PBEsol run on PbSnTe2 in Pmma, +1% biaxial strain in the (001) plane, other dimensions held finished: E(ε) − E(0) = 1.800 meV/atom, average in-plane normal stress (+ tensile, − compressive) = 0.997 GPa